| Formula | Symmetry | Theory | Result |
|---|---|---|---|
| BaPd2O3 | I41/amd, #141 | r2SCAN shifted to the HSE06 gap | refractive index for 589 nm light polarised normal to the c axis 2.38; RI at 589 nm (along c) 2.67 |
| SrThP2 | R-3m, #166 | r2SCAN+rVV10 shifted to the HSE06 gap | refractive index for 589 nm light polarised normal to the c axis 3.48; RI at 589 nm (along c) 3.04 |
| Ag2AtF·H2O | P21 | r2SCAN shifted to the HSE06 gap + spin-orbit coupling | refractive index at 589 nm normal to the ab plane 2.08; refractive index at 589 nm for light polarized along b 2.44; n (E ∥ a, λ = 589 nm) 2.71 |
| C6H10BF4N3O2 | P21, #4 | r2SCAN+rVV10 shifted to the HSE06 gap | principal refractive index at 589 nm (axis inclined 26° to c) 1.55; refractive index at 589 nm for light polarized along b 1.63; refractive index n at 28° from [100] (λ = 589 nm) 1.67 |
| Pb2B2S5 | P41212, #92 | r2SCAN shifted to the HSE06 gap + spin-orbit coupling | refractive index for 589 nm light polarised normal to the c axis 3.36; RI at 589 nm (along c) 3.19 |
| Pd2Se3 | Pmmn, #59 | r2SCAN+rVV10 shifted to the HSE06 gap | n (E ∥ a, λ = 589 nm) 4.70; refractive index at 589 nm for light polarized along b 4.20; RI at 589 nm (along c) 4.28 |
| Cs2NiP2 | Cmcm, #63 | r2SCAN+rVV10 shifted to the HSE06 gap | n (E ∥ a, λ = 589 nm) 2.81; refractive index at 589 nm for light polarized along b 2.93; RI at 589 nm (along c) 3.59 |
| GeF3 | P42/mcm, #132 | r2SCAN shifted to the HSE06 gap | refractive index for 589 nm light polarised normal to the c axis 1.70; RI at 589 nm (along c) 1.69 |
| CsCO2N4 | P-1, #2 | r2SCAN shifted to the HSE06 gap | principal refractive index at 589 nm (axis inclined 34° to c) 1.55; RI (λ = 589 nm, close to the ac-plane normal) 1.91; refractive index n at 32° from [100] (λ = 589 nm) 2.43 |
| K8(H6TeO6)(P8O24)·2H2O | P-1 | r2SCAN shifted to the HSE06 gap | principal refractive index at 589 nm (axis inclined 4° to c) 1.52; RI (λ = 589 nm, close to the ac-plane normal) 1.53; refractive index n at 14° from [100] (λ = 589 nm) 1.55 |
| C14H9F3N4O | P-1, #2 | r2SCAN+rVV10 shifted to the HSE06 gap | principal refractive index at 589 nm (axis inclined 33° to c) 1.52; refractive index n at 17° from [100] (λ = 589 nm) 1.89; refractive index n at 26° from [010] (λ = 589 nm) 2.23 |
| Tl3Sc2US6 | C2/m | r2SCAN shifted to the HSE06 gap | refractive index at 589 nm for light polarized along b 2.28; refractive index n at 7° from [100] (λ = 589 nm) 2.50; index of refraction at 589 nm almost perpendicular to the ab-plane 2.74 |
| La2Ta3O8S2 | Pnnm | r2SCAN shifted to the HSE06 gap | n (E ∥ a, λ = 589 nm) 2.34; refractive index at 589 nm for light polarized along b 2.43; RI at 589 nm (along c) 2.79 |
| ordered Mg0.5Cd0.5Se | Pmn21, #31 | r2SCAN+rVV10 shifted to the HSE06 gap | n (E ∥ a, λ = 589 nm) 2.59; refractive index at 589 nm for light polarized along b 2.91; RI at 589 nm (along c) 2.63 |
| Sr3BiAlO6 | P21/c, #14 | r2SCAN shifted to the HSE06 gap | principal refractive index at 589 nm (axis inclined 22° to c) 2.02; refractive index at 589 nm for light polarized along b 2.03; refractive index n at 23° from [100] (λ = 589 nm) 2.04 |
| BaNb2O3(AsO4)2 | R-3m, #166 | r2SCAN shifted to the HSE06 gap | refractive index for 589 nm light polarised normal to the c axis 1.99; RI at 589 nm (along c) 1.95 |